First-principles data

Formula; Case; Method; Remark; log10 of the upper limit to the total single-step unimolecular decomposition rate via monomers in s⁻¹ at 100 °C; log10 of the upper limit to the total single-step unimolecular decomposition rate via monomers in s⁻¹ at 200 °C; log10 of the upper limit to the total single-step unimolecular decomposition rate via monomers in s⁻¹ at 300 °C; log10 of the upper limit to the total single-step unimolecular decomposition rate via monomers in s⁻¹ at 400 °C; Temperature at which an upper bound on the total one-step unimolecular decomposition rate by way of monomers reaches 0.01 s⁻¹ [°C]
gaseous Cu(Me-amd); 10 Pa in 100 Pa of N2, Me-amd: N,N'-dimethylacetamidinate; unimolecular rate theory on PBE0-D3(BJ); "the same calculation in ωB97M-V missed its lab check on main-group rates; the vapour is mostly oligomers, which may decompose faster; faster routes may be missing"; -27.3; -16.2; -9.1; -4.3; 470